Calculated properties

| Formula | Symmetry | Case | Method | Remark | Relative energy vs. Cm ordering [meV atom⁻¹] |
|---|---|---|---|---|---|
| ordered Mo₀.₂₅W₀.₇₅Rh₂ | Cm | ordered Imm2 structure | HSE06 | doubtful: it includes the strain energy of another functional's geometry | 0.516 |
| Ba2Sr2SnS5 | P1 | P1 order with 50% unlike pairs | ωB97X | doubtful: it includes the strain energy of another functional's geometry | -17.23 |
| Sn₃Hg₃Se₂Te₄ | C2/m | ordering with C2/m symmetry, 50% of pairs unlike | vdW-DF-C09 | doubtful: it includes the strain energy of another functional's geometry | 6.589 |
| Cu₃AsS₃Se | Ama2 | - | HSE06 | doubtful: it includes the strain energy of another functional's geometry | 4.025 |